Computed values

Formula; Space group; Case; Theory; Remark; Result
InGaNSb; Pmn21; Si substituting for N, 1 in 8; HSE06; -; density of states within about 0.4 eV of the Fermi energy 0.074 states/eV per atom
CaLaPd4Ge2; P-6m2; (11-20) surface plane, film thickness 10.9 Å; HSE06; -; theoretical VBM–CBM gap 0.0 eV
CrPt6Cu; Fm-3m; neutral V_Cu defect, vs. pure elements, 32 atoms/cell; BEEF-vdW; -; defect formation enthalpy ΔHf 1.1 eV
Ga7AlTe4Se4; P3m1; -; r2SCAN+D3(BJ); -; "lattice parameter along the a axis 3.921 Å; c-axis length 33.09 Å"
SrH2PbO2Br2; Cm; -; r²SCAN; -; orientationally averaged effective hole mass (harmonic average) 1.884 m₀
La4Y4Sc; I4/mmm; (001) surface plane, film thickness 7.6 Å; r²SCAN; -; surface energy 0.9 J m-2
UPb2; Cmmm; (100) surface plane, film thickness 9.0 Å; r²SCAN; doubtful: it includes the strain energy of another functional's geometry; surface energy 1.1 J m-2
MgV4GaC2; P-6m2; neutral Vac_C defect, supercell of 32 atoms; BEEF-vdW; -; density of states within about 0.4 eV of the Fermi energy 0.784 states/eV per atom
Fe3Pt4Ni2; C2/m; (100) surface plane, film thickness 15.7 Å; AM05; -; magnetic moment per atom 1.3 μ_B/atom
Hf2Sn2S7Se; Pm; neutral V_S defect (site 6 of 7), vs. pure elements, 24 atoms/cell; r²SCAN; doubtful: it includes the strain energy of another functional's geometry; defect formation enthalpy ΔHf 2.1 eV
TaW2; I4/mmm; Mo_W defect, on 1 of 18 sublattice sites; MS1; doubtful: it includes the strain energy of another functional's geometry; ΔE_sub -0.1 eV
Ti2CoAl2; I4mm; neutral V_Al defect (4-fold site), vs. pure elements, 25 atoms/cell; HSE06; doubtful: it includes the strain energy of another functional's geometry; defect formation enthalpy ΔHf 3.6 eV
Ta12Cr; R-3m; (10-11) surface, 13.8 Å film; r²SCAN; -; vacuum work function 4.1 eV
W3MoSe4Te4; P-6m2; -; r2SCAN0; -; "theoretical largest gap near EF 1.419 eV; theoretical energy gap between occupied and unoccupied states 1.419 eV"
SrAgVTe3; P21/m; -; HISS; doubtful: the run may have ended in a false, metastable or unconverged electronic or spin state; magnetic moment per atom 0.4 μ_B/atom
LaNi4In6; I-42m; (001) surface plane, film thickness 14.2 Å; HISS; doubtful: it includes the strain energy of another functional's geometry; surface energy 1.4 J m-2